DFT results

According to r2SCAN+rVV10, Cu15Hg8ReSi8Te24S8 [P1] has a density of 6.45 g/cc, an E_compound − E_competing phases of 110 meV atom⁻¹ and a cohesive energy (E_coh) of 3.25 eV per atom. According to r2SCAN+U, Li4Ni2Fe5O12 [P21] has a density of 4.78 g/cc and an E_compound − E_competing phases of 49 meV atom⁻¹. At the r2SCAN level, Sr24V15O60(PO4) [R3m] shows a density of 4.48 g/cc, an E_compound − E_competing phases of 1 meV atom⁻¹ and a cohesive energy (E_coh) of 6.00 eV per atom. When CuGaO2 (R-3m) is measured, the density is 6.034 g/cm³ (X-ray). According to r2SCAN, 2H-CuGaO2 [P63/mmc] has a density of 6.30 g/cc, an E_compound − E_competing phases of -12 meV atom⁻¹ and a cohesive energy (E_coh) of 4.61 eV per atom.